{"compound": "AsH3 adsorbed on GaN(0001), with OH on three in four of the top Ga atoms and H2O on the rest", "system": "coverage 0.95 per nm², intact", "method": "r2SCAN+rVV10", "remark": "the slab has an unscreened polarization field; the surface is metastable, as it has a lower form", "slab deformation energy [eV]": 0.01, "deformation energy of the adsorbate [eV]": 0.00, "interaction energy of the deformed adsorbate and surface [eV]": -0.23, "E_ads,nl (nonlocal dispersion part of the adsorption energy) [eV]": -0.13, "adsorption-induced change in zero-point energy [eV]": 0.03, "maximum harmonic frequency of the adsorbate [cm-1]": 2204}
{"compound": "InMe3 adsorbed on α-cristobalite SiO2(101) with 4.9 OCH3 per nm²", "system": "adsorbed as the whole molecule, 0.61 per square nanometre", "method": "r2SCAN+rVV10", "remark": "at best metastable, as a reacted form is lower in r2SCAN+rVV10", "slab deformation energy [eV]": 0.21, "deformation energy of the adsorbate [eV]": 0.06, "interaction energy of the deformed adsorbate and surface [eV]": -1.05, "E_ads,nl (nonlocal dispersion part of the adsorption energy) [eV]": -0.42}